Compound  System  Theory  Remark  Potential energy referenced to the undisturbed surface and a distant projectile [eV]
partially F-exchanged Cl–Si(100)-(2×1), one Cl per dimer atom before 3.4 exchanges of Cl for F per nm²  one impact of a neutral 25 eV Ar atom, incident along the normal, aimed at a point 0.1 Å from the highest Si atom, on a line that passes 0.58 Å from F 1.5 Å above the top and 0.10 Å from Si at the top, slab at 0 K, at the moment of the greatest force on the projectile  r²SCAN+rVV10 on r²SCAN geometries  not checked against measurements; one trajectory, not a mean  8.60
(100) face of TiN with no adsorbed species  one impact of a neutral 25 eV Ar atom, incident along the normal, on a line that passes 1.08 Å from N at the top and 1.12 Å from Ti 0.2 Å below the top, slab at 0 K, at the moment of the greatest force on the projectile  r²SCAN+rVV10 on r²SCAN geometries  not checked against measurements; one trajectory, not a mean  13.61
clean W(110)  one impact of a neutral 5 eV F atom, incident along the normal, on a line that passes 0.87 Å from W at the top and 0.84 Å from W 2.1 Å below the top, slab at 0 K, at the moment of the greatest force on the projectile  DFT-r2SCAN  not checked against measurements; one trajectory, not a mean  2.43
α-quartz SiO2(0001) with 9.7 geminal silanols per nm², after adding 2.8 HCl per nm²  one impact of a neutral 25 eV Ar atom, incident along the normal, on a line that passes 1.88 Å from Cl 2.1 Å above the top and 0.48 Å from H 0.6 Å above the top, slab at 0 K, at the moment of the greatest force on the projectile  PBEsol on r²SCAN geometries  not checked against measurements; one trajectory, not a mean  7.48